Computed values

DFT (r2SCAN) predicts that Zr2Ti3VO2 (space group Imm2) (-3.6% strain applied along the [010] axis) has an electronic density of states near the Fermi level (within about 0.2 eV) of 0.579 states/eV per atom, a strain energy Es of 14.71 meV atom⁻¹ and an axial stress under uniaxial loading (tensile positive) of -9.047 GPa.
hybrid DFT (HSE06) predicts that Ti3Ru3GeSi2 (space group P-62m) has an electronic density of states near the Fermi level (within about 0.2 eV) of 0.422 states/eV per atom.
DFT (LDA) gives ZrNbSb (space group I4/mmm) (+2% isotropic strain within the (100) plane) an electronic density of states near the Fermi level (within about 0.2 eV) of 0.621 states/eV per atom.
hybrid DFT (HSE06) predicts that CaAg2GeSi (space group I4mm) has an electronic density of states near the Fermi level (within about 0.2 eV) of 0.256 states/eV per atom.